DFT results

CuFeNiTe3 [#11] by r2SCAN+rVV10 => nearest neighbours (Ni–Te) 2.48 Å, nearest neighbours (Cu–Te) 2.56 Å, nearest neighbours (Ni–Fe) 2.62 Å
AgAl4RhY2 [#38] by DFT-r2SCAN => nearest neighbours (Rh–Al) 2.56 Å, nearest neighbours (Ag–Al) 2.63 Å, nearest neighbours (Y–Rh) 2.87 Å, nearest neighbours (Y–Ag) 2.93 Å
CsRbGeTeS2 [C2/m] by r2SCAN+rVV10 => nearest neighbours (Ge–S) 2.15 Å, nearest neighbours (Ge–Te) 2.52 Å, nearest neighbours (Rb–S) 3.33 Å, nearest neighbours (Cs–S) 3.49 Å
Cl4F2K2Os [#139] by r2SCAN+rVV10 => nearest neighbours (Os–F) 1.90 Å, nearest neighbours (Os–Cl) 2.35 Å, nearest neighbours (K–Cl) 3.23 Å